Computed values

[DFT-LDA] LaSc₅O₉ (Cm, #8), [010] axis strained by -2.4%, remaining dimensions unchanged: theoretical band gap = 3.0 eV
[HISS+SOC] 2H-WSe₂: theoretical band gap = 1.5 eV; vs experimental value: band gap = 1.2 eV (n-type)